Calculated properties

Crystal	Space group	System	Theory	Remark	Result
O-covered Mo(110) (0.50 ML, threefold sites, 2×1)	-	C atom (bonded to H, 2 C and Zr; one of 5 alike) of intact adsorbed ZrCp(NMe2)3, coverage 0.89 per nm²	r2SCAN ΔSCF on r2SCAN+rVV10 geometries	its lab check passed, but had no case like this; at best metastable, as a reacted form is lower; a charge-transfer final state, so the main line may lie higher	binding energy E<sub>b</sub> of the carbon 1s level with respect to the Fermi energy after calibration to one experimental line 284.90 eV
gas-phase reaction Ru(cyclo[CHCHCHCHN])(EtCp) + Si(OH)4 → Ru(OSi(OH)3)(EtCp) + cyclo[CHCHCHCHNH]	-	second reactant: a molecular model of a silanol, in a model with no Si-H; surface modeled: silica	transition-state theory with Eckart tunneling on PBE0-D3(BJ)//ωB97X-D3(BJ)	not checked against measurements	log₁₀ of the second-order rate constant (cm³ molecule⁻¹ s⁻¹) in the infinite-pressure limit at 100 °C -27.7; log₁₀ of the second-order rate constant (cm³ molecule⁻¹ s⁻¹) in the infinite-pressure limit at 200 °C -25.0; log₁₀ of the second-order rate constant (cm³ molecule⁻¹ s⁻¹) in the infinite-pressure limit at 300 °C -23.4; log₁₀ of the second-order rate constant (cm³ molecule⁻¹ s⁻¹) in the infinite-pressure limit at 400 °C -22.2
titanium trialuminide	I4/mmm	H bound to the Ti vacancy, H next to 1 Ti and 3 Al	RPBE on rescaled r2SCAN geometries	not checked against measurements; a site further from the vacancy may bind it more	vacancy trapping energy of interstitial hydrogen neglecting zero-point energy (positive when trapping is favorable) -0.07 eV; H–vacancy binding energy (relative to interstitial H, positive for attraction, with r2SCAN ZPE correction) -0.06 eV
rutile TiO<sub>2</sub> with 2 Ti replaced by La and 1 oxygen vacancy in a supercell of 16 formula units	-	lowest arrangement found, stress-free, space group P1, the ideal rutile cell's axes a ≤ b	LDA	the same calculation in PBEsol on the r2SCAN+rVV10 structure missed its lab check; the rutile cell is partly reconstructed; the rutile cell can't hold a distortion that may lower it	high-frequency dielectric constant along a 6.23; relative permittivity at optical frequencies for E ∥ b 6.22; ε^∞_cc 7.06
aminated monoclinic HfO<sub>2</sub>(001) with 3.8 × 10¹⁴ cm⁻² bridging NH<sub>2</sub> and 3.8 × 10¹⁴ cm⁻² bridging OH	-	N atom (bonded to 2 H and C, and to Hf of the surface; donating an H bond to O) of intact adsorbed aniline, coverage 0.95 per nm²	r2SCAN ΔSCF on r2SCAN+rVV10 geometries	its lab check passed, but had no case like this; the surface is metastable, as it has a lower form	N 1s binding energy (referenced to the vacuum level of the adsorbate-free surface, calibrated to one measured line) 404.45 eV
adsorbed Si<sub>2</sub>H<sub>6</sub> + adsorbed Br → adsorbed SiH<sub>3</sub>SiH<sub>2</sub> + adsorbed HBr on Si-terminated C54-TiSi<sub>2</sub>(111)	-	-	r2SCAN+rVV10//rev-vdW-DF2	not checked against measurements	ΔE of reaction with adsorbates at infinite separation 0.91 eV
2H-tungsten diselenide	-	hydrogen-on-selenium substitution	HSE06	this method missed its lab check on levels	spectral width of the emission at T = 300 K (h⁺ capture, initial q = -1) 0.17 eV
bare W(110)	-	reaction Mo(CO)6 → Mo(CO)5* + CO*, 1.13 nm² cell	rev-vdW-DF2//r2SCAN+rVV10	r2SCAN+rVV10 missed its lab check on barriers; from a constrained structure, not a true saddle	transition-state energy relative to the separated reactants -4.84 eV
gaseous IrCp(thf)	-	name: (cyclopentadienyl)(tetrahydrofuran)iridium	PBE0-D3(BJ)//ωB97X-D3(BJ)	not checked against measurements; a ground state's spin is unsure	vertical ionisation energy (VIE) 5.48 eV; adiabatic ionisation energy 5.26 eV; EA (adiabatic, anion made up of loosely associated fragments) 0.28 eV; vertical detachment energy of the anion (weakly bound fragments) 1.45 eV
bare Pt(111) slab	-	O atom (in C5MoO5; bonded to C; O-C 1.14 Å; one of 2 alike) of the adsorbed product of the step Mo(CO)6 → Mo(CO)5* + CO*, coverage 0.94 per nm²	PBEsol ΔSCF on r2SCAN+rVV10 geometries	its lab check passed, but had no case like this; the program warned about the relaxation's electronic state; the product may have lower forms	binding energy E<sub>b</sub> of the oxygen 1s level with respect to the Fermi energy after calibration to one experimental line 532.04 eV
bare Ru(0001) slab	-	C atom (in C5H5Ru; bonded to H, 2 C and Ru; one of 5 alike) of the adsorbed product of the step RuCp2 → Ru(C5H5)* + C5H5*, coverage 0.99 per nm²	RPBE ΔSCF on r2SCAN+rVV10 geometries	not checked against measurements; the product may have lower forms	binding-energy shift ΔE<sub>B</sub> of the C 1s level from that of C bound to H, 2 C and Ru in gaseous Cp2Ru after addition of the adsorbate-free surface's work function φ -0.64 eV
gas-phase reaction TiMe4 + HF → TiMe3F + CH4	-	-	ωB97M-V//PBE0-D3(BJ)	not checked against measurements	ΔH(298 K) of reaction -230.6 kJ mol⁻¹; Δ<sub>r</sub>G (298 K, 1 bar) -230 kJ mol⁻¹; Δ<sub>r</sub>G (500 K, 1 bar) -229 kJ mol⁻¹; Δ<sub>r</sub>G (700 K, 1 bar) -227 kJ mol⁻¹
subsurface interstitial H under the Ni-terminated δ-Ni2Si(100) surface	-	axes b < a < c, 1.9 H atoms/nm², most stable site 2.15 to 4.3 Å deep	r2SCAN+rVV10 on rescaled rev-vdW-DF2 geometries	the same calculation in rev-vdW-DF2 missed its lab check on pure metals	relative energy vs. surface H 1.24 eV
trimethylsilylated α-cristobalite SiO<sub>2</sub>(101) (2.4 OSiMe3/nm², 2.4 OH/nm²)	-	surface Si atom (bonded to O and 2 C, and to F of the adsorbate; 1.5 Å below the adsorbate-free surface's top heavy atom) beside reacted F2 (split into F (on Si) and CH3F (with CH3 from the slab, with no bond to the surface)), coverage 0.61 per nm²	r2SCAN ΔSCF on r2SCAN+rVV10 geometries	its lab check passed, but had no case like this; one of several forms of this termination; other products may be lower	Si 2p3/2 binding energy (referenced to the vacuum level of the adsorbate-free surface, calibrated to one measured line) 106.95 eV; Si 2p3/2 binding energy shift relative to the substrate peak -0.90 eV; initial-state contribution to the substrate-referenced silicon 2p3/2 binding-energy shift -0.91 eV; Si 2p3/2 XPS shift due to final-state effects, measured from the substrate's own peak 0.01 eV
hexagonal gallium nitride	-	copper-on-gallium substitution, charge +1, spin 3/2, about C3v symmetry, nucleus: Cu with 4 N at 1.96 Å, part of the defect and with the most spin	DD-PBE0 on HSE06 geometries	not checked against measurements	C<sub>Q</sub>(⁶³Cu) -4.27 MHz
bare Rh(111) slab	-	C atom (bonded to 3 F and C) of intact adsorbed CF3COOH, coverage 1.01 per nm²	RPBE ΔSCF on r2SCAN+rVV10 geometries	its lab check passed, but had no case like this	binding energy E<sub>b</sub> of the carbon 1s level with respect to the Fermi energy after calibration to one experimental line 290.83 eV